{"formula": "Cs2GeCl5Br", "sg": "I4mm", "case": "(100) surface, 14.7 Å film", "xc": "LDA", "remark": "doubtful: it includes the strain energy of another functional's geometry", "surface energy per unit area [J m-2]": 0.14}
{"formula": "BiIn3Te4", "sg": "I4/mmm", "xc": "GGA-PBEsol", "lowest zone-center optical phonon frequency (negative if imaginary) [cm⁻¹]": 31.79}
{"formula": "Al2C", "sg": "P63/mmc", "xc": "OFR2", "DOS near EF (about ±0.2 eV) [states/eV per atom]": 0.051}
{"formula": "Sr8ZnBi5", "sg": "I-4", "case": "neutral Zn-on-Bi antisite (site 1 of 2), 28-atom cell, from the pure elements", "xc": "HSE", "remark": "doubtful: it includes the strain energy of another functional's geometry", "formation energy [eV]": 2.93}
{"formula": "Al3As4In3P2", "sg": "P3m1", "case": "point defect Ge(P) (next to 4 Al), substituted fraction x = 1/6", "xc": "GGA-PBEsol", "remark": "doubtful", "energy of substitution [eV]": 1.67}
{"formula": "Ba2Cu3O5(100) surface", "sg": "Cmmm", "case": "4.0 Å thick layer", "xc": "optPBE-vdW", "DOS near EF (about ±0.2 eV) [states/eV per atom]": 0.567}
{"formula": "Au5Cu2(001) surface", "sg": "C2/c", "case": "3.6 Å thick layer", "xc": "r²SCAN", "surface energy per unit area [J m-2]": 1.21}
{"formula": "Al3MoN6Nb2", "sg": "P3m1", "case": "neutral point defect v(N) (next to 1 Mo and 3 Nb), 48-atom host supercell", "xc": "r²SCAN", "average outward relaxation of the first-neighbor shell around the defect [angstrom]": -0.187}
{"formula": "Al2As3B(100) surface", "sg": "I-4m2", "case": "5.6 Å thick layer", "xc": "MACE-MPA-0 (machine-learned potential)", "surface energy per unit area [J m-2]": 0.55}
{"formula": "MoNb2W2(110) surface", "sg": "Fmm2", "case": "7.8 Å thick layer", "xc": "HISS", "DOS near EF (about ±0.2 eV) [states/eV per atom]": 0.619}
{"formula": "BaCuFSe(100) surface", "sg": "P4/nmm", "case": "6.2 Å thick layer", "experiment": "BaCuFSe (P4/nmm): band gap 3.0 eV (298 K, bulk, undoped)", "xc": "HSE", "calculated min. direct gap [eV]": 2.252}
{"formula": "AuCoSn4(101) surface", "sg": "P4/mmm", "case": "14.8 Å thick layer", "xc": "r2SCAN+rVV10", "calculated band-gap energy [eV]": 0.00}